Computed values

rhombohedral intermetallic Ti3Nb2Al2 (R-3m, no. 166), (0001) face, film thickness 20.0 Å by GAM → surface formation energy 3.0 J/m²
tetragonal ordered Hf0.5Ti0.5B2 (I-4m2, no. 119), (100) face, film thickness 9.5 Å by HSE03 (remark: doubtful: it includes the strain energy of another functional's geometry) → surface formation energy 3.9 J/m²
scheelite-type CsTcO4 (I41/a, no. 88) by DFT-HSE06 → computed bandgap 5.3 eV
tetragonal intermetallic Ti2Ir9Co (P4/mmm, no. 123), Ru replacing Ir (site 1 of 4), substituted fraction x = 1/36 by MACE-MPA-0 (machine-learned potential) (remark: not the ground state) → ΔE_sub 0.2 eV
Pd12AuIn3 (P4/mmm), neutral Pd vacancy (site 3 of 5), 32-atom cell, from the pure elements by r²SCAN+SOC (remark: doubtful: it includes the strain energy of another functional's geometry) → formation enthalpy 1.1 eV
orthorhombic intermetallic V2RhPt5 (Pbam, no. 55), Au replacing Pt (site 1 of 3), substituted fraction x = 1/20 by DFT-r2SCAN (remark: doubtful) → near-Fermi-level density of states (DOS, window half-width ≈ 0.4 eV) 0.899 states/eV per atom, spin polarisation in the vicinity of the Fermi level 57.51 %, cell spin magnetic moment 8.26 Bohr magnetons, largest local spin magnetic moment μ_spin 1.680 Bohr magnetons
rhombohedral AuCoS2 (gold cobalt sulfide) (R-3m, no. 166) by mTASK → hole conductivity effective mass (directional harmonic mean) 0.776 m0
YMo6Se8 (R-3), P substituting for Se (next to 3 Mo and 1 Y), 1 in 16 by DFT (LDA) → near-Fermi-level density of states (DOS, window half-width ≈ 0.4 eV) 0.353 states/eV per atom
monoclinic intermetallic Fe3Co5Ni2 (Cm, no. 8) by DFT-r2SCAN → near-Fermi-level density of states (DOS, window half-width ≈ 0.4 eV) 0.845 states/eV per atom, spin polarisation in the vicinity of the Fermi level -68.48 %, largest local spin magnetic moment μ_spin 2.737 Bohr magnetons
Sc6InAlN8 (Cm), neutral Sc vacancy (site 5 of 6), 32-atom cell by DFT-HSE06 → computed largest Eg near the Fermi energy 2.045 eV, computed energy gap between occupied and unoccupied states 0.000 eV
Pd2SeS3 (Pc), sheet, 3 layers by EV93 → computed direct gap Eg,dir 0.916 eV
trigonal Mn2Co3Ge (manganese cobalt germanide) (P-3m1, no. 164), Ga replacing Ge, substituted fraction x = 1/6 by DFT-r2SCAN → near-Fermi-level density of states (DOS, window half-width ≈ 0.4 eV) 0.567 states/eV per atom, spin polarisation in the vicinity of the Fermi level 50.78 %, cell spin magnetic moment 53.23 Bohr magnetons, largest local spin magnetic moment μ_spin 3.200 Bohr magnetons
orthorhombic intermetallic Ag5Sn (Cmmm, no. 65) by LDA (VWN) → near-Fermi-level density of states (DOS, window half-width ≈ 0.2 eV) 0.296 states/eV per atom
rhombohedral MgMnIn4S8 (magnesium manganese indium sulfide) (R3m, no. 160), P replacing S (next to 3 In and 1 Mg), substituted fraction x = 1/16 by DFT-HSE06 (remark: not the ground state; doubtful: it includes the strain energy of another functional's geometry) → ΔE_sub 2.9 eV
PdTe (R3m), (11-20) surface, 16.6 Å film by vdW-DF-cx (remark: doubtful: it includes the strain energy of another functional's geometry) → surface formation energy 0.7 J/m²
SrTiF6 (Fm-3m), V substituting for Ti, 1 in 4 by revTPSS → cell spin magnetic moment 1 Bohr magnetons, largest local spin magnetic moment μ_spin 0.969 Bohr magnetons